DFT results

Within r2SCAN on PBEsol geometries, helium interstitial at a screw dislocation with Burgers vector b = 1/2⟨111⟩ in W [Im-3m, no. 229] (Burgers vector 1/2⟨111⟩, line along ⟨111⟩, one defect per 8.2 Å of line) (remark: this method missed its lab check) is found to have an Eb to the dislocation, positive if attractive of 1.34 eV.
Zinc interstitial at the Ga-core 90-degree Shockley partial in GaAs [F-43m, no. 216] (Burgers vector 1/6⟨112⟩, line along ⟨110⟩, glide plane (111), core structure: glide set, with the double-period reconstruction, one defect per 16.0 Å of line) was studied in dielectric-dependent r2SCAN hybrid on r2SCAN geometries (remark: the same calculation in r2SCAN missed its lab check in Si; includes the potential of a charged line, which depends on the cell), where its segregation energy to the dislocation for charge state +2, sign chosen so that positive means attraction equals 1.50 eV.
An O atom (bonded to 2 In and 1 Ga; to 2 In and 2 Ga without the defect; 3.36 Å from the defect) at interstitial H (charge -1; as a hydroxyl; nearest metals Ga at 2.4 Å, Ga at 2.5 Å, Ga at 2.5 Å, Ga at 2.8 Å and In at 2.9 Å) in amorphous In-Ga oxide (In:Ga = 1:1) was studied in r2SCAN meta-GGA (remark: not checked against measurements; a learned potential made the glass; it may ionize in a larger cell; metals trap two of the electrons, and in HSE06 such forms are almost never as stable as charge +1; includes a lasting rearrangement of the glass; without the cell's charged background, about 0.2 eV higher per unit of positive charge; with the core hole its sign may differ), where its initial-state O 1s core-level binding energy shift relative to the O average in the defect-free film equals -0.66 eV and its O 1s binding energy shift without final-state effects, relative to the same atom in the absence of the defect equals -0.80 eV.
an O vacancy with added NH near the interface of amorphous SiO2 on amorphous InGaZnO4 (6.4 Å into the amorphous InGaZnO4 from interface 1) was studied in HSE06 hybrid DFT (remark: one site in one model; this method missed its lab check), where its isotropic HFCC (14N) of the atom with the largest spin population, charge state +1 equals 33.8 MHz.
Within rev-vdW-DF2, a WS2/CuBiP2S6 heterostructure (monolayer on polar monolayer) (2×2 on 1×1 cells, the polar layer strained to fit, the polar layer's dipole towards WS2, which lies on its side with the Cu) (remark: not checked against measurements) is found to have an interlayer binding energy Eb of 17.88 meV Å⁻², a vertical distance between the nearest atomic planes of adjacent layers of 3.230 Å and an out-of-plane electrostatic potential difference Δφ, vacuum above minus below of 0.220 V.
A Zn atom (neighbours O at 1.91, 1.94, 2.21 and 2.21 Å; nearest metal Zn at 2.81 Å; 2.09 Å from the defect) at an O vacancy (charge +1; the missing O was bonded to 4 Zn; nearest metals Zn at 2.0 Å, Zn at 2.0 Å, Zn at 2.1 Å, Zn at 2.2 Å and Zn at 2.8 Å) in Ga-Zn-O in the amorphous phase (Ga:Zn at. ratio 1:5) was studied in HSE06 on r2SCAN geometries (remark: not checked against measurements; a learned potential made the glass; it may ionize in a larger cell; the isotropic part lacks core polarization; this form is never the stable one in HSE06), where its zinc-67 isotropic hyperfine constant equals 115 MHz, its smallest-magnitude principal value of the ⁶⁷Zn hyperfine tensor equals 108 MHz, its principal ⁶⁷Zn hyperfine coupling constant of intermediate magnitude equals 112 MHz and its zinc-67 principal hyperfine parameter A of largest magnitude equals 124 MHz.
the Si(OCH3)3(CH2CH2CH3) + Si(CH3)(OSiH3)3 → Si(CH3)(OCH3)2(CH2CH2CH3) + Si(OCH3)(OSiH3)3 transition state (gas phase) (singlet path; second reactant: a molecular model of a methyl; surface modeled: a low-k organosilicate) was studied in ωB97X-D3(BJ), where its forming Si–O bond length equals 1.79 Å and its Mayer bond order of the developing silicon–oxygen bond equals 0.77.
An N atom (bonded to 1 Al at 1.90 Å and 3 Ga at 1.96 Å; 1.0 Å into the Al0.5Ga0.5N from the interface at the Ga face (0001) of GaN) in a stack of epitaxial Al0.5Ga0.5N on GaN(0001) with no misfit strain relaxation was studied in PBEsol ΔSCF on HSE06 geometries (remark: atoms' shifts narrowly missed their lab check; one small model of the interface; the alloy is an ordered stand-in; includes this model's interface dipole), where its N 1s binding energy shift relative to the average inside the GaN layer equals 0.02 eV, its initial-state contribution to the N 1s core-level shift relative to the mean line inside the GaN equals -0.11 eV and its N 1s final-state shift vs. the mean BE inside the GaN layer equals 0.13 eV.
Within PBEsol on r2SCAN+rVV10 geometries, substitutional La on the Hf site paired with one oxygen vacancy at the head-to-tail 90° (011) domain wall in Pca2₁ HfO2 (a twin that exchanges b and c, by the operation (a,c,b), charge +1, defect at (0.5, 0, 0.5) and (0.25, -0.25, 0.75) of the non-polar parent's cell, 3-fold O site, one defect per 74 Å² of wall, wall moving with oxygen staying in its cation tetrahedron) (remark: not checked against measurements) is found to have an activation energy for motion of an equal area of pristine domain wall of 0.079 eV.
Within HSE06 on r2SCAN+rVV10 geometries, polar orthorhombic (Pca2_1) Hf0.5Zr0.5O2, W on 6.25% of cation sites, compensating cation vacancies on 3.12% of cation sites (stress-free, one quasi-random Zr15Hf14W2O64 cell) (remark: not checked against measurements) is found to have a calculated band gap Eg (counting any defect levels) of 3.90 eV.
the gas-phase reaction PH2(SMe) → PH2 + SMe was studied in r2SCAN-D4//PBE0-D3(BJ) (remark: not checked against measurements), where its bond dissociation enthalpy at 298 K equals 255.5 kJ/mol.
Within B2GP-PLYP-D3(BJ)//ωB97X-D3(BJ), the EI fragmentation LuBr + e⁻ → Br⁺ + Lu + 2e⁻ in the gas phase (remark: not checked against measurements; includes a large, rough spin-orbit shift; an atom's spin-orbit lowering may be too small) is found to have a 0 K thermochemical limit for the reaction of 16.73 eV.
The Ti_Ir-N_i pair in Ir [Fm-3m, no. 225] (108-site supercell, 4.22 Å apart, sharing 1 host neighbour, N beside 4 Ir) was studied in PBEsol on rescaled r2SCAN geometries (remark: not checked against measurements), where its binding energy (positive for attraction) equals 0.058 eV.
Within r2SCAN meta-GGA, an In atom (with a share of the trapped electrons; neighbours O at 2.08, 2.16, 2.35 and 2.42 Å; nearest metal Ga at 2.67 Å; 1.68 Å from the defect) at an O vacancy (charge 0; the missing O was bonded to 1 In and 1 Ga; nearest metals Ga at 1.6 Å, In at 1.7 Å, Ga at 2.8 Å, Zn at 3.0 Å and Ga at 3.7 Å) in amorphous phase of In-Ga-Zn-O with 1:4:1 cation stoichiometry (remark: a learned potential made the glass) is found to have a change in atomic-sphere s occupancy Δns (same atom, with the defect minus without) of 0.10.
The reaction H2O(g) → O(surface) + H2(g) on initially clean Cu(100) after adsorption of 15.8 O atoms per nm² (1.01 nm² cell) was studied in RPBE//r2SCAN+rVV10 (remark: r2SCAN+rVV10 missed its lab check; a rebuilt layer, which a real surface needn't reach; r2SCAN+rVV10's magnetism here may be an artefact), where its mean ΔE_rxn from zero up to this coverage equals 1.42 eV.
The reaction SiCl2(g) → SiCl2* (addition to dangling bonds; the Si atom bridges the two sites) at the two atoms of one dimer (bare Si and bare Si) on clean Si(001)-2×1 (2.36 nm² cell) was studied in r2SCAN+rVV10, where its zero-point energy correction to the reaction energy from the separated reactants to the product equals 0.07 eV.
Lithium incorporated on the silicon sublattice in WSi2 [I4/mmm, no. 139] (rich limits set by the pure elements or spontaneous vacancies, ignoring other compounds) was studied in PBEsol on r2SCAN geometries (remark: not checked against measurements; may not be converged with the cell's size), where its E_sol(Li), W-rich, μ_Li = E_bulk(Li) equals 0.26 eV and its E_sol(Li), Si-rich, μ_Li = E_bulk(Li) equals 0.93 eV.
Within rev-vdW-DF2//r2SCAN+rVV10, the reaction C3H9OSi* + H2O → C3H10OSi + OH* at a full inhibitor layer of (dimethylamino)trimethylsilane (bound by SiMe3(NMe2) + H* → SiC3H9* + C2H7N; 2.7 per nm²) on a-MoO3 with 4.1 OH/nm² (Mo native oxide model) (1.46 nm² cell) (remark: r2SCAN+rVV10 missed its lab check on layers' densities and losses; a higher saddle may lie on the way; one patch of a glass that a learned potential made) is found to have an energy barrier with respect to the adsorbed state of 0.53 eV and a transition-state level, with the zero of energy at the separated reactants of 0.19 eV.
Within PBE0-D3(BJ), the gas-phase reaction Al(iPr-amd)(CH3)2 → Al(iPr-amd)(CH3) + CH3 (iPr-amd: N,N'-diisopropylacetamidinate) (remark: not checked against measurements) is found to have a 298 K enthalpy of reaction of 345.5 kJ/mol and a ΔrS(298 K, 1 bar) of 152 J/(mol K).
Within HSE06 on r2SCAN+rVV10 geometries, 2H-phase WSe2 (P63/mmc) with 12.5% substitution of Nb for W (dopant density 2.0×10²¹ cm⁻³) (bulk layered crystal, periodic array of neutral dopants, at the undoped r2SCAN+rVV10 lattice, no spin-orbit coupling) (remark: this method missed its lab check; the sampled k-points may miss some valleys) is found to have an optical mass of the pristine host at the same hole density with compensating jellium of 0.798 mₑ and an unscreened ħω_p (undoped host, same hole concentration in jellium) of 1.87 eV.
Within r2SCAN+rVV10, polar orthorhombic (Pca21) ZrO2 with Si on 6.25% of the cation sites (clamped to the polar phase's (111) plane at +1% biaxial strain, in its own lowest orientation, one quasi-random Zr30Si2O64 cell) (remark: the best-oriented polar phase is strongly distorted) is found to have an average AIM (Bader) charge of Si of 3.30 e, an average AIM (Bader) charge of Zr of 2.69 e and an average AIM (Bader) charge of O of -1.36 e.
an O vacancy near the interface of orthorhombic Hf0.5Zr0.5O2(100) on amorphous SiO2 (5.0 Å into the amorphous SiO2 from interface 1, total charge 0, reaction: Si-Si + H2 → Si-H + H-Si) was studied in HSE06 + transition-state theory with a kT/h prefactor (remark: one path at one site in one model; may include a change elsewhere in the stack; not checked against measurements), where its log₁₀ of the forward reaction rate (s⁻¹) including zero-point energy at 125 °C equals -14.5, its log₁₀ of the forward reaction rate (s⁻¹) including zero-point energy at 400 °C equals -3.1, its log10 kr (s⁻¹, ZPE-corrected, T = 125 °C) equals -21.4 and its log10 kr (s⁻¹, ZPE-corrected, T = 400 °C) equals -7.1.
CH3C(CH2)C(CH2)CH2(ads) → CH3C(CH)C(CH2)CH2(ads) + H(ads) on Al-terminated RuAl(100) was studied in harmonic transition-state theory on rev-vdW-DF2 (remark: this method missed its lab check on barriers), where its log10 of the rate constant of the forward reaction in s⁻¹ at 200 °C equals 1.2, its log10 of the rate constant of the forward reaction in s⁻¹ at 300 °C equals 3.4, its log10 of the rate constant of the forward reaction in s⁻¹ at 400 °C equals 4.9 and its log10(k_rev/s⁻¹) at 300 °C, per site at unit coverages equals 6.5.
gaseous AsCl2(NHtBu) was studied in PBE0-D3(BJ), where its shortest As–Cl bond distance between the central atom and a ligand equals 2.181 Å, its d_max(As-Cl), center to ligand equals 2.238 Å, its As-N bond length (central atom to ligand) equals 1.800 Å, its intrinsic atomic orbital charge on the central As equals 0.87 e and its Q_Bader of the central As equals 1.44 e.